Q: What does HSE06 give for CdCl₅Cs₃ (I4/mcm)?
A: The calculated maximum gap around the Fermi energy is 4.939 eV and the calculated energy gap between occupied and unoccupied states is 4.939 eV.

Q: What does LDA give for ordered In₀.₆₂₅Ga₀.₂₅Al₀.₁₂₅N (P3m1)?
A: The calculated maximum gap around the Fermi energy is 0.208 eV and the calculated energy gap between occupied and unoccupied states is 0.208 eV.

Task: estimate the HSE06 result for ordered In₀.₁₂₅Ga₀.₆₂₅Al₀.₂₅N (C222).
Answer: calculated maximum gap around the Fermi energy 3.043 eV and calculated energy gap between occupied and unoccupied states 3.043 eV

Task: estimate the TASK result for a neutral V_{S} center (6-fold site) in Ca₆HfS₈ (Fm3̄m) (simulation box of 30 atoms).
Answer: calculated maximum gap around the Fermi energy 2.504 eV and calculated energy gap between occupied and unoccupied states 0.841 eV

Q: What does HSE06 give for an Au_{Zn} center (site 1 of 2) in As₃Ca₂Zn₂ (P1̄) (site fraction 1/8)?
A: The calculated maximum gap around the Fermi energy is 0.677 eV and the calculated energy gap between occupied and unoccupied states is 0.000 eV.

Task: estimate the HSE06 result for a neutral V_{Tl} center in Cl₅Cs₂Tl (I4mm) (simulation box of 32 atoms) (remark: doubtful).
Answer: calculated maximum gap around the Fermi energy 1.548 eV

In experiments on undoped P2SiZn (chalcopyrite, I-42d), the band gap is 2.07 eV (298 K, pseudodirect, possibly indirect).
Task: estimate the optB86b-vdW result for a Cl_{P} center in chalcopyrite P₂SiZn (site fraction 1/16).
Answer: calculated maximum gap around the Fermi energy 0.672 eV and calculated energy gap between occupied and unoccupied states 0.449 eV

Q: What does HSE06 give for BaLi₂SSe₃Si (Cm)?
A: The calculated maximum gap around the Fermi energy is 3.001 eV and the calculated energy gap between occupied and unoccupied states is 3.001 eV.

Q: What does r2SCAN give for Mg2Cd3SSe4 (Cm)?
A: The calculated maximum gap around the Fermi energy is 1.600 eV and the calculated energy gap between occupied and unoccupied states is 1.600 eV.

Q: What does PBEsol0 give for a neutral Snᵢ center in ordered Sn₀.₁₈₇₅Ge₀.₁₈₇₅Si₀.₆₂₅ (Cm) (simulation box of 32 atoms)?
A: The calculated maximum gap around the Fermi energy is 0.716 eV and the calculated energy gap between occupied and unoccupied states is 0.716 eV.

Task: estimate the DD-r2SCANH result for InLiO₇P₂ (P2₁).
Answer: calculated maximum gap around the Fermi energy 8.757 eV and calculated energy gap between occupied and unoccupied states 8.757 eV

Task: estimate the HSE06 result for a neutral Oᵢ center in KO₄S (P1̄) (simulation box of 24 atoms) (remark: doubtful: it relaxed to a cell whose proportions differ from the given one's by over 8%).
Answer: calculated maximum gap around the Fermi energy 6.870 eV and calculated energy gap between occupied and unoccupied states 6.870 eV